Computed values

Task: estimate the LDA result for a neutral germanium vacancy (VGe) (site 9 of 15) in ordered Si0.0625Ge0.9375 (P3m1) (48-atom supercell) (remark: doubtful).
Answer: total spin moment ms of the cell 0.166 μB and maximum site-projected spin moment 0.035 μB

Task: estimate the PBE+D3 result for a neutral aluminum self-interstitial (Al_i) in ordered AlP0.8As0.2 (I-4) (40-atom supercell, elemental reference states) (remark: doubtful: it includes the strain energy of another functional's geometry).
Answer: ΔEf 3.7 eV